At the vdW-DF-cx level, CoI3 [R-3, no. 148] (4.5 GPa) shows a lowest optical-branch frequency at the BZ center (negative for an imaginary mode) of 75.01 cm^-1.